- Zn0.25Cd0.75Se/MgSe0.75Te0.25 on Zn0.25Cd0.75Se(001): HSE06+SOC electron barrier from the first layer into the second 1.15 eV, hole barrier from the first layer into the second 0.233 eV, calculated first layer's gap 1.54 eV, calculated second layer's gap 2.92 eV
- tetragonal Zn2BeP2 (space group #137): r2SCAN density 4.06 g/cm³, energy above competing phases 31 meV/atom, cohesive energy 2.97 eV/atom
- Fm-3m NaCl(100) on Pnma YCuS2(100): r2SCAN+rVV10 work of separation 0.422 J/m², shortest distance across 2.62 Å, interface dipole -1.38 eV
- ScSb(100)/NaBr(100) stack, coincidence cell 2: r2SCAN+rVV10 with HSE06 band edges (remark: this method failed a lab check: a barrier's change between two metals on one substrate) electron barrier 2.16 eV, hole barrier 3.17 eV
- Nb3Al2C(110)/KTaO3(110): r2SCAN+rVV10 (remark: this method failed a lab check: work of separation) work of separation 1.79 J/m²
- tetragonal Al5Zn4Mg6Na5S20 (space group #82): r2SCAN electronic permittivity by r2SCAN 4.04
- HfS2 on PdS2: r2SCAN+rVV10 with HSE06 band edges (remark: this method failed a lab check: barrier for holes) hole barrier from the lower sheet into the upper 0.636 eV
- Fm-3m SrF2(111) on P63mc CdS(0001)B, fit 3: r2SCAN+rVV10 with HSE06 band edges valence offset (film less substrate) -3.99 eV, conduction offset (film less substrate) 2.89 eV
- Sc2Hf4Ta3 (space group P63/mcm), partner: MgO(001): a learned potential, on a structure that it relaxed and DFT didn't work of adhesion to MgO(001) by a learned potential, on a structure that it relaxed and DFT didn't 0.81 J/m², wetting ratio with MgO(001) by a learned potential, on a structure that it relaxed and DFT didn't 0.18, energy of the interface with MgO(001) by a learned potential, on a structure that it relaxed and DFT didn't 2.56 J/m²
- β-Al0.5In0.25Ga1.25O3/β-Al1.5Ga0.5O3 on β-Al0.25Ga1.75O3(010): a dielectric-dependent hybrid+SOC (remark: this method failed a lab check: barrier for holes) hole barrier from the first layer into the second 0.242 eV
- I-42d ZnGeP2(110) on P2/c InTaO4(110): r2SCAN+rVV10 with HSE06 band edges valence offset (film less substrate) 2.75 eV, conduction offset (film less substrate) -0.738 eV
- AlPO4(0001)/trigonal GeO2(10-10), coincidence cell 2: r2SCAN+rVV10 shortest distance across 1.71 Å
- R-3m PdCoO2(0001) on Fm-3m ThN(111), fit 2: r2SCAN+rVV10 work of separation 6.45 J/m², shortest distance across 2.21 Å, contact potential 4.19 eV
- HfO2(011) [Pbca]/cubic ZrO2(110): r2SCAN+rVV10 work of separation 2.15 J/m², shortest distance across 1.97 Å, interface dipole 0.701 eV
- hexagonal Nb2HfS3 (space group #189): r2SCAN volume 16 Å³ per atom
- LiCl(100) deposited on Na2Te(111): r2SCAN+rVV10 with HSE06 band edges valence offset (film less substrate) -3.18 eV, conduction offset (film less substrate) 2.00 eV